Compound, Symmetry, Theory, Remark, Energy of mixing from IrAu2Zn5 and RhAu2Zn5 in the I4/mmm structure [meV/atom]
IrRhAu₄Zn₁₀, Cmmm, LDA, doubtful: it includes the strain energy of another functional's geometry, -0.024